## Sn3GeO8 in P21/c
the study of doping limits (r2SCAN, against HSE06's band edges) results
n-type doping limit below the conduction band minimum: -2.10 eV

## Bi$_{12}$Hg$_2$Pt$_{11}$Pd$_4$Te$_2$ in R-3m
r2SCAN+rVV10 results
density: 13.73 g/cc
E$_{hull}$ (compound itself excluded from the hull): 41 meV/atom
cohesive energy of the solid: 4.19 eV atom⁻¹
DOS(E$_F$): 0.48 per eV per atom

## NbRaO$_3$ in Pm-3m, (310) surface plane
r2SCAN+rVV10 results
electron work function: 2.42 eV

## Ti$_4$Cr$_2$In$_2$N$_5$ in P-3m1
r²SCAN results
highest magnetic moment on any atom: 2.28 μ_B
J$_s$: 0.00 T
absolute DOS spin polarization at E$_F$: 0.00 %
E(lowest non-FM order) − E(FM): -58 meV per magnetic atom

## Cu2ScGaO4 in C2/c, N on O's site
r2SCAN, against HSE06's band edges results
acceptor level position above E$_v$: 0.58 eV
depth of the defect's deepest level from the nearer band edge: 0.58 eV
acceptor PL peak energy: 2.13 eV
classical capture barrier: 2.48 eV

## actinium oxide iodide in P4/nmm, (001) surface plane
r2SCAN+rVV10 results
ionization energy: 6.84 eV

## pyrochlore samarium zirconate
r²SCAN results
enthalpy of formation: -3.77 eV atom⁻¹
expt.: formation enthalpy -4130 kJ/mol, or -3.8917 eV/atom (298 K)

## ThCuLaBaS$_5$ in Fmmm
r²SCAN results
density: 5.76 g/cc
E$_{hull}$ (compound itself excluded from the hull): 15 meV/atom
cohesive energy of the solid: 5.49 eV atom⁻¹

## Cs8Ga27As19 in R3
r2SCAN+rVV10 results
volume: 23.9 Å3/atom

## BeFe$_8$BAs$_4$ in I422
r²SCAN results
elastic shear modulus: 66 GPa
modulus of elasticity: 168 GPa

## Ni$_4$W$_2$Ta$_3$ in I4/mmm, compare: mixture
BEEF-vdW against the same mixture relaxed again results
BEEF-vdW energy relative to the mixture of competing phases: 16 meV/atom

## Ti$_{24}$ZnCu$_3$Se$_{48}$Br in Pm
r2SCAN+rVV10 results
volume: 23.7 Å3/atom

## Ti$_4$Sr$_4$O$_{11}$ in Amm2
r²SCAN results
enthalpy of formation: -3.32 eV atom⁻¹

## NaBi7Cu7TcO8Se8 in Pm
r²SCAN results
remark: the magnetic order is undecided
net magnetic moment μ: 0.12 Bohr magnetons per atom

## Ni$_6$Hf$_3$Si$_8$ in P4/mmm, He interstitial defect (He$_{\mathrm{i}}$)
r²SCAN results
E$_{bind}$ (single He interstitial): -2.66 eV
excess volume of the cell with one added He atom over the pristine cell: 6.3 Å3
change in total magnetization of the cell upon insertion of one He atom: 0.00 μ_B

## Li$_3$SbO$_6$H$_6$Cl$_2$ in P321
HSE06 results
theoretical direct band gap: 5.91 eV

## Ag$_4$Ba$_3$ in R-3
r2SCAN+rVV10 results
volume: 31.5 Å3/atom

## ZnTi2N3 in R3m
r2SCAN, harmonic results
softest optical mode frequency at the Γ point (r2SCAN, negative for an unstable mode): 93 cm^-1
ω$_{max}$(Γ) (r2SCAN, no LO-TO splitting): 743 cm^-1
lowest cell-doubling phonon frequency (r2SCAN, negative if imaginary): 46 cm^-1
softest unstable phonon frequency calculated with the r2SCAN functional (negative, or 0 if there is none): 0 cm^-1
highest frequency in the r²SCAN phonon dispersion: 744 cm^-1
average phonon frequency (r2SCAN): 357 cm^-1

## Ta2WC3 in P-6m2
r²SCAN results
elastic shear modulus: 241 GPa
modulus of elasticity: 590 GPa

## Ca2Al6O11 in C2/m
r²SCAN results
elastic shear modulus: 111 GPa
modulus of elasticity: 275 GPa

## Ta$_8$Ir$_8$Sr$_3$Ba$_{12}$KO$_{48}$ in F-43m
PBEsol results
net magnetic moment μ: 0.00 Bohr magnetons per atom

## CuLi$_3$ in Fm-3m
PBEsol results
K$_0$: 28 GPa

## LuBi11W4Te4O42 in P1
r2SCAN+U results
net magnetic moment μ: 0.00 Bohr magnetons per atom

## zinc titanium nitride in P2$_1$, (10-1) surface plane
r2SCAN+rVV10 results
γ$_{surf}$: 1.89 J m-2

## SrZn2O3 in Immm
HSE06 results
volume: 12.4 Å3/atom

## OsSbTe in P2$_1$/c
r2SCAN+rVV10 results
enthalpy of formation: -0.14 eV atom⁻¹

## BiSc$_3$B$_4$O$_{12}$ in R32, (01-12) surface plane
r²SCAN results
γ$_{surf}$: 1.10 J m-2

## β-molybdenum digermanide, (110) surface plane
r²SCAN results
electron work function: 4.19 eV

## 1T-rhodium ditelluride in P-3m1
r2SCAN+rVV10 results
density: 8.26 g/cc
E$_{hull}$ (compound itself excluded from the hull): 38 meV/atom
cohesive energy of the solid: 4.05 eV atom⁻¹
DOS(E$_F$): 0.53 per eV per atom
expt.: density 8.26 g/cm³ (X-ray density)

## Cs2SrCaI6 in P21/c
PBEsol, at the ground state's structure results
predicted Ce³⁺ 5d level position below the host CBM: 1.83 eV

## ScNaSe$_2$ in R-3m
r2SCANh results
enthalpy of formation: -1.89 eV atom⁻¹

## tritin tetraoxide in P4$_2$/mbc
r²SCAN results
elastic shear modulus: 20 GPa
modulus of elasticity: 55 GPa